Compound, Method, Zr-N bond length in the transition state (breaking bond) [Å], Modulus of the imaginary harmonic frequency of the transition structure on a rigid slab [cm⁻¹], Total net Bader charge of the adsorbed species in the TS geometry [e], ZPE(TS) − ZPE(reactant state) [eV]
reaction Zr(N(CH3)2)2* → Zr(N(CH3)2)* + N(CH3)2* on Si-terminated ZrSi2(021) (axes c < a < b), rev-vdW-DF2, 3.39, 118, 0.19, 0.00